Calculated properties

crystal; functional; remark; common logarithm of the desorption rate coefficient k_des in s⁻¹ at 200 °C; common logarithm of the desorption rate coefficient k_des in s⁻¹ at 300 °C; common logarithm of the desorption rate coefficient k_des in s⁻¹ at 400 °C
Ru(10-15) with adsorbed C6H6; detailed balance with unit sticking on r²SCAN+rVV10//rev-vdW-DF2; the same calculation in rev-vdW-DF2 missed its lab check on binding energies; -14.1; -8.8; -5.1
cyclic surface species [CH2CH2CH2CHCH] on the Al termination of Al3Ta(110); detailed balance with unit sticking on r²SCAN+rVV10//rev-vdW-DF2; the same calculation in rev-vdW-DF2 missed its lab check on binding energies; 12.2; 13.1; 13.7
MoCl5/MoSi2(10-11) (hexagonal phase, Si termination); detailed balance with unit sticking on optB88-vdW//rev-vdW-DF2; "the same calculation in rev-vdW-DF2 missed its lab check on binding energies; the surface itself rearranges"; -12.1; -6.7; -3.0
SiH3Cl adsorbed on Si-terminated ZrSi2(021) (axes c < a < b); detailed balance with unit sticking on optB88-vdW//rev-vdW-DF2; the same calculation in rev-vdW-DF2 missed its lab check on binding energies; 10.8; 11.6; 12.1
SiH3N(C(CH3)(NCH3))(CH3) adsorbed on a silicon-terminated CoSi2(111) slab; detailed balance with unit sticking on rev-vdW-DF2; this method missed its lab check on binding energies; 8.4; 10.2; 11.5
CH3NH2 adsorbed on Al/Ir-terminated IrAl(110); detailed balance with unit sticking on optB88-vdW//rev-vdW-DF2; the same calculation in rev-vdW-DF2 missed its lab check on binding energies; 6.1; 7.9; 9.2
adsorbed I atom on Si-terminated t-WSi2(112); detailed balance with unit sticking on optB88-vdW//rev-vdW-DF2; the same calculation in rev-vdW-DF2 missed its lab check on binding energies; -15.0; -9.9; -6.4
atomic Br adsorbed on W(110); detailed balance with unit sticking on rev-vdW-DF2; this method missed its lab check on binding energies; -26.8; -19.7; -14.6